bare Ru(0001) surface, reaction Hf(NMe2)4 → C8H23HfN4* + H* (by C-H scission; Hf(NMe2)4 = tetrakis(dimethylamido)hafnium) at a full inhibitor layer of thiophene (bound by thiophene → C4H4S*; 2.5 per nm²), 1.57 nm² supercell by r²SCAN+rVV10 => qB(reacting Ru, TS) from Bader charge analysis 0.05 e, qB(reacting C, TS) from Bader charge analysis 0.61 e, qB(reacting H, TS) from Bader charge analysis -0.19 e